Simulation summary

When RhVO4 (P-1) is calculated with DFT-r2SCAN, the formation energy from the elements is -1.82 eV/atom. When InAlNbSe5 (P1) is calculated with r²SCAN+rVV10, the formation energy from the elements is -0.85 eV/atom. When MnBeO2 (#122) is calculated with r²SCAN+U, the formation energy from the elements is -2.45 eV/atom. We ran DFT-r2SCAN on VNb2O3 (#123) and found that its formation energy from the elements is -2.19 eV/atom. We ran r²SCAN+rVV10 on NbSnO3 (#2) and found that its formation energy from the elements is -2.32 eV/atom. We ran DFT-r2SCAN on ZrAl2NiN4 (#156) and found that its formation energy from the elements is -1.26 eV/atom. We ran r²SCAN+U on Co2NaO4 (#11) and found that its formation energy from the elements is -1.32 eV/atom. When Zr4C3 (I4132) is calculated with DFT-r2SCAN, the formation energy from the elements is -0.93 eV/atom. We ran r²SCAN+U on NiOsO3(OH) (Pm) and found that its formation energy from the elements is -1.18 eV/atom. When SnCr2Se5 (#12) is calculated with r²SCAN+rVV10, the formation energy from the elements is -0.66 eV/atom. When Ge2Si (#2) is calculated with DFT-r2SCAN, the formation energy from the elements is 0.01 eV/atom. When Cr2Y2S5 (#62) is calculated with r²SCAN+rVV10, the formation energy from the elements is -1.70 eV/atom. When Co2La (#141) is calculated with DFT-r2SCAN, the formation energy from the elements is 0.06 eV/atom. When Sn5In2V3 (#191) is calculated with DFT-r2SCAN, the formation energy from the elements is 0.10 eV/atom. When GeTa2Te6 (#12) is calculated with r²SCAN+rVV10, the formation energy from the elements is -0.31 eV/atom. We ran r²SCAN+rVV10 on Mg2CoSe3 (P4/nmm) and found that its formation energy from the elements is -1.01 eV/atom. We ran DFT-r2SCAN on CaGa2GeN4 (I-42m) (no spin) and found that its formation energy from the elements is -0.61 eV/atom. When NiRbO2 (#122) is calculated with r²SCAN+U, the formation energy from the elements is -1.18 eV/atom. We ran DFT-r2SCAN on MgPdW2O8 (P42/mmc) and found that its formation energy from the elements is -2.05 eV/atom. We ran r²SCAN+U on CoCaNaF6 (#150) and found that its formation energy from the elements is -3.06 eV/atom. When Y5C (#12) is calculated with DFT-r2SCAN, the formation energy from the elements is -0.15 eV/atom. We ran DFT-r2SCAN on Mo2SiO5 (R32) and found that its formation energy from the elements is -2.28 eV/atom. When Sc4PbCaK6S12 (#2) is calculated with DFT-HSE06, the formation energy from the elements is -1.67 eV/atom. We ran DFT-r2SCAN on Cu3YAs2 (#59) (spin-unpolarized) and found that its formation energy from the elements is -0.56 eV/atom.